DFT results

| Formula | Space group | Case | Functional | Result |
|---|---|---|---|---|
| stannite-type CdCu2SiTe4 | - | at 300 K | r2SCAN+rVV10 | cubic forces at classical thermal displacements percent of harmonic 21; four phonon percent of heat carrying phonons scattering 18; tunnelling percent of conductivity 2 |
| PdMn3O8 | #166 | at 300 K | r2SCAN+U+rVV10 | cubic forces at classical thermal displacements percent of harmonic 13; four phonon percent of heat carrying phonons scattering 3; tunnelling percent of conductivity 1 |
| α-cadmium chromate | - | at 600 K | r²SCAN | cubic forces at classical thermal displacements percent of harmonic 20; four phonon percent of heat carrying phonons scattering 31; tunnelling percent of conductivity 20 |
| manganese tetraboride | #58 | at 600 K | r²SCAN | cubic forces at classical thermal displacements percent of harmonic 19; four phonon percent of heat carrying phonons scattering 8; tunnelling percent of conductivity 1 |
| BiCrWO6 | P42nm | at 300 K | r2SCAN+U | cubic forces at classical thermal displacements percent of harmonic 14; four phonon percent of heat carrying phonons scattering 11; tunnelling percent of conductivity 17 |
| SrTeS3 | #33 | at 300 K | r2SCAN+rVV10 | cubic forces at classical thermal displacements percent of harmonic 20; four phonon percent of heat carrying phonons scattering 21; tunnelling percent of conductivity 35 |
| selenium dioxide | #19 | at 300 K | r2SCAN+rVV10 | cubic forces at classical thermal displacements percent of harmonic 15; four phonon percent of heat carrying phonons scattering 16; tunnelling percent of conductivity 10 |
| Sr5CaS6 | C2/m | at 600 K | r2SCAN+rVV10 | cubic forces at classical thermal displacements percent of harmonic 24; four phonon percent of heat carrying phonons scattering 11 |
| B27-titanium monoboride | - | at 600 K | r²SCAN | cubic forces at classical thermal displacements percent of harmonic 17; four phonon percent of heat carrying phonons scattering 3; tunnelling percent of conductivity 1 |
| zirconium disulfide | #11 | at 600 K | r²SCAN | cubic forces at classical thermal displacements percent of harmonic 22; four phonon percent of heat carrying phonons scattering 9; tunnelling percent of conductivity 4 |
| CuAlTeS | Cc | at 600 K | r²SCAN | cubic forces at classical thermal displacements percent of harmonic 28; four phonon percent of heat carrying phonons scattering 18; tunnelling percent of conductivity 4 |
| MgZn2TeO6 | C2/c | at 300 K | r²SCAN | cubic forces at classical thermal displacements percent of harmonic 15; four phonon percent of heat carrying phonons scattering 10; tunnelling percent of conductivity 9 |
| V3O7 | C2/c | at 600 K | r2SCAN+U | cubic forces at classical thermal displacements percent of harmonic 21; four phonon percent of heat carrying phonons scattering 23; tunnelling percent of conductivity 45 |
| CaAsP | #5 | at 600 K | r²SCAN | cubic forces at classical thermal displacements percent of harmonic 27; four phonon percent of heat carrying phonons scattering 8; tunnelling percent of conductivity 10 |
| barium metatantalate | #12 | at 600 K | r²SCAN | cubic forces at classical thermal displacements percent of harmonic 21; four phonon percent of heat carrying phonons scattering 14; tunnelling percent of conductivity 14 |
| PdCaP2O7 | #74 | at 300 K | r²SCAN | cubic forces at classical thermal displacements percent of harmonic 13; four phonon percent of heat carrying phonons scattering 8; tunnelling percent of conductivity 8 |
| NdY3S6 | P21/m | at 600 K | r²SCAN | cubic forces at classical thermal displacements percent of harmonic 24; four phonon percent of heat carrying phonons scattering 8; tunnelling percent of conductivity 17 |
| La6Sb4O12Se3 | #227 | at 300 K | r²SCAN | cubic forces at classical thermal displacements percent of harmonic 16; four phonon percent of heat carrying phonons scattering 13; tunnelling percent of conductivity 29 |
| Bi4Ni4ZrHf2 | #121 | at 600 K | r²SCAN | cubic forces at classical thermal displacements percent of harmonic 20; four phonon percent of heat carrying phonons scattering 6; tunnelling percent of conductivity 4 |
| beta-gallium telluride | - | at 300 K | r2SCAN+rVV10 | cubic forces at classical thermal displacements percent of harmonic 18; four phonon percent of heat carrying phonons scattering 14; tunnelling percent of conductivity 0.00 |
| BaZnBe2B2O6F2 | #147 | at 600 K | r²SCAN | cubic forces at classical thermal displacements percent of harmonic 19; four phonon percent of heat carrying phonons scattering 13; tunnelling percent of conductivity 21 |
| ZnLiKO2 | #12 | at 300 K | r²SCAN | cubic forces at classical thermal displacements percent of harmonic 24; four phonon percent of heat carrying phonons scattering 13; tunnelling percent of conductivity 7 |
| TiZr2Ba3O9 | #164 | at 600 K | r²SCAN | cubic forces at classical thermal displacements percent of harmonic 19; four phonon percent of heat carrying phonons scattering 19; tunnelling percent of conductivity 34 |
| Hf2La2O5Te2 | #139 | at 300 K | r2SCAN+rVV10 | cubic forces at classical thermal displacements percent of harmonic 16; four phonon percent of heat carrying phonons scattering 6; tunnelling percent of conductivity 3 |